CuAlSe2 in #38 by PBE+rVV10L => DOS within ~0.4 eV of EF 0.204 states/eV per atom
Hf3ZrAl12 in #38 by r2SCAN => DOS within ~0.4 eV of EF 0.274 states/eV per atom, energy of mixing ΔE_mix (reference states: ZrAl3 and HfAl3, both in space group Fmmm) 0.167 meV per atom
C54-TiSi2 by PBE => DOS within ~0.4 eV of EF 0.359 states/eV per atom
MoP in P3m1 by PW91 => DOS within ~0.4 eV of EF 0.402 states/eV per atom
SrFe2As2 in #139, neutral As antisite on the Fe site, 25-atom cell by PBE (remark: doubtful) => DOS within ~0.4 eV of EF 0.802 states/eV per atom, spin polarization near the Fermi level -5.39 %, total spin moment ms of the cell 2.097 μ_B, highest spin moment of any atom 1.657 μ_B
TiP-type ZrAs in #194, Pb atom occupying an As lattice site (site 2 of 2), 1 in 16 by PBE => DOS within ~0.4 eV of EF 0.377 states/eV per atom
Ti8CN7 in #65, P atom occupying a N lattice site (site 1 of 3), 7.14% P by r2SCAN => DOS within ~0.4 eV of EF 0.400 states/eV per atom
Cu in #225, Ag at a substitutional site, 1 in 27 by PBEsol => DOS within ~0.4 eV of EF 0.294 states/eV per atom
SrAuSi3 in #107, under +0.75% of biaxial strain in the (001) plane (on the ordered crystal's own axes) by r2SCAN => DOS within ~0.4 eV of EF 0.236 states/eV per atom
D03 Mg3La, Zr atom occupying a La lattice site, 1 in 8 by LDA (remark: doubtful) => DOS within ~0.4 eV of EF 0.465 states/eV per atom
Mg4PbP2As2 in #123, neutral Mg antisite on the Pb site, 36-atom cell by r2SCAN (remark: doubtful) => DOS within ~0.4 eV of EF 0.475 states/eV per atom
Ta3Ti5Si8 in Pmm2 by PBEsol => DOS within ~0.4 eV of EF 0.592 states/eV per atom
TiMoS4 in #187, I atom occupying a S lattice site (next to 3 Mo), 1 in 16 by LDA (remark: doubtful) => DOS within ~0.4 eV of EF 0.247 states/eV per atom
cubic Laves phase CaRh2 by MS2 => DOS within ~0.4 eV of EF 0.855 states/eV per atom
AgAl in #187, neutral Ag-site vacancy, under +0.8% of biaxial strain in the (0001) plane, 36-atom cell by PBEsol (remark: doubtful) => DOS within ~0.4 eV of EF 0.250 states/eV per atom
Na in #223 by r2SCAN => DOS within ~0.4 eV of EF 0.453 states/eV per atom